Hf4Sr2PbBaO12 [P4/mmm] was studied in r²SCAN (remark: doubtful: the cell and its end members may not have kept one structure), where its energy of mixing from BaSrHf2O6 and PbSrHf2O6 in the P4/mmm structure equals -0.131 meV/atom.